crystal, symmetry, theory, bulk modulus K [GPa], observed
ZnAlAsSe, R3m, r2SCAN, 70, -
Mn2ZnN, C2/m, r2SCAN, 102, -
Ba2TmNbO6, Fm-3m, r2SCAN, 155, -
NaPrSe2, R-3m, r2SCAN+rVV10, 40, -
Ca2Pb3(AsO4)3Cl, P63/m, r2SCAN, 67, -
Hf2Nb2C3, C2/m, r2SCAN, 217, -
cubic cadmium(II) fluoride, -, r2SCAN, 113, bulk modulus = 106 GPa
FeGaIrO6, P-31c, r2SCAN+U, 191, -
CuAu-ordered Ga2AsP, -, r2SCAN, 80, -
NaBa3BiO6, R-3c, r2SCAN, 82, -
LaRhPdP2, P4/nmm, r2SCAN, 146, -
CaSb2O4, C2/m, r2SCAN+rVV10, 33, -